[r2SCAN meta-GGA] PtIn2 (Fm-3m), substitutional Cd impurity at the In site (Cd_In), site fraction 1/16: density of electronic states g(E) within roughly 0.4 eV on either side of the Fermi level = 0.392 states/eV per atom
[HSEsol+SOC] Ca5Zn3 (Fmmm), substitutional Ag impurity at the Zn site (Ag_Zn) (site 2 of 3), site fraction 1/12: density of electronic states g(E) within roughly 0.4 eV on either side of the Fermi level = 0.665 states/eV per atom
[HSE06 hybrid DFT] Y6As2Sb3Bi (P-1), neutral vacancy on the Y sublattice (V_Y) (next to 2 As, 1 Bi and 3 Sb), simulation box of 36 atoms: density of electronic states g(E) within roughly 0.4 eV on either side of the Fermi level = 0.231 states/eV per atom
[DFT-LDA] Ag2CuSnS4 (I-4): density of electronic states g(E) within roughly 0.4 eV on either side of the Fermi level = 0.552 states/eV per atom
[AM05] Hf4InN (P2/m), substitutional Sn impurity at the Hf site (Sn_Hf) (site 3 of 5), 12.5% Sn-doped (remark: doubtful: the average over energy may be far from the value at the Fermi level itself, and can even change the other way): density of electronic states g(E) within roughly 0.4 eV on either side of the Fermi level = 0.551 states/eV per atom
[r2SCAN meta-GGA] Mo4Al3 (I4/mmm), neutral vacancy on the Mo sublattice (V_Mo) (next to 5 Al and 9 Mo), simulation box of 35 atoms: density of electronic states g(E) within roughly 0.4 eV on either side of the Fermi level = 0.460 states/eV per atom
[DFT (PBEsol)] Hf3CuGa3 (C2/m), substitutional Ta impurity at the Hf site (Ta_Hf) (9-fold site), 8.33% Ta-doped: density of electronic states g(E) within roughly 0.4 eV on either side of the Fermi level = 0.558 states/eV per atom
[optB88-vdW] CaMg6Cu6 (C2/m): density of electronic states g(E) within roughly 0.4 eV on either side of the Fermi level = 0.408 states/eV per atom
[DFT (PBEsol)] Co3Al3Si4 (Im-3m), substitutional Zn impurity at the Al site (Zn_Al), site fraction 1/12: density of electronic states g(E) within roughly 0.4 eV on either side of the Fermi level = 0.292 states/eV per atom
[r2SCAN meta-GGA] Ba4Ge2O (P21/m): density of electronic states g(E) within roughly 0.4 eV on either side of the Fermi level = 0.289 states/eV per atom
[rev-vdW-DF2] CV2 (P-3m1), substitutional Sn impurity at the vanadium site (Sn_V), site fraction 1/18: density of electronic states g(E) within roughly 0.4 eV on either side of the Fermi level = 0.600 states/eV per atom
[HSE06 hybrid DFT] Y2IrNi3As4 (P-4m2), neutral antisite Ir on the Ni sublattice (Ir_Ni) (4-fold site), simulation box of 30 atoms: density of electronic states g(E) within roughly 0.4 eV on either side of the Fermi level = 0.289 states/eV per atom
[DFT (PBEsol)] Zr5Ge3 (P63/mcm), substitutional Hf impurity at the Zr site (Hf_Zr) (15-fold site), site fraction 1/20: density of electronic states g(E) within roughly 0.4 eV on either side of the Fermi level = 0.536 states/eV per atom
[r2SCAN meta-GGA] Ti2Co8CuNi (P-4m2) (remark: doubtful): density of electronic states g(E) within roughly 0.4 eV on either side of the Fermi level = 0.949 states/eV per atom, spin polarization P close to the Fermi level = -56.79 %, maximum local spin moment = 1.793 Bohr magnetons, ΔH_mix relative to TiCo4Cu (F-43m) and TiCo4Ni (F-43m) = -1.176 meV per atom
[GAM] Zr2Nb2Ta4Si3Ge (I4mm): density of electronic states g(E) within roughly 0.4 eV on either side of the Fermi level = 0.466 states/eV per atom, ΔH_mix relative to ZrNbTa2Ge2 (P4mm) and ZrNbTa2Si2 (P4mm) = 0.918 meV per atom
[DFT-LDA] WCr4Ga (F-43m), substitutional Cd impurity at the Ga site (Cd_Ga), site fraction 1/4: density of electronic states g(E) within roughly 0.4 eV on either side of the Fermi level = 0.713 states/eV per atom
[DFT (PBEsol)] GeSi4C4Sn (Cm), substitutional Bi impurity at the Ge site (Bi_Ge), site fraction 1/5: density of electronic states g(E) within roughly 0.4 eV on either side of the Fermi level = 0.138 states/eV per atom
[r2SCAN meta-GGA] La3AlO (Cmcm), substitutional Y impurity at the La site (Y_La) (15-fold site), site fraction 1/18: density of electronic states g(E) within roughly 0.4 eV on either side of the Fermi level = 0.772 states/eV per atom
[r2SCAN meta-GGA] TaNb2 (Cmmm): density of electronic states g(E) within roughly 0.4 eV on either side of the Fermi level = 1.334 states/eV per atom
[mTASK] La2PtSe (P63/mmc), neutral vacancy on the Se sublattice (V_Se), simulation box of 32 atoms: density of electronic states g(E) within roughly 0.4 eV on either side of the Fermi level = 0.593 states/eV per atom
[r2SCAN+rVV10] TaMoS2Te2 (P3m1): density of electronic states g(E) within roughly 0.4 eV on either side of the Fermi level = 0.403 states/eV per atom, spin polarization P close to the Fermi level = -10.42 %, maximum local spin moment = 0.346 Bohr magnetons
[r2SCAN meta-GGA] Sr2Ag4ZnAl3 (P-4m2), Tl substituting for Al (4-fold site), 1 in 12: density of electronic states g(E) within roughly 0.4 eV on either side of the Fermi level = 0.508 states/eV per atom
[optB88-vdW] ZrRu17 (C2/m), dopants close together: density of electronic states g(E) within roughly 0.4 eV on either side of the Fermi level = 0.905 states/eV per atom
[r2SCAN+rVV10+SOC] HfZrSnN (P-6m2): density of electronic states g(E) within roughly 0.4 eV on either side of the Fermi level = 0.420 states/eV per atom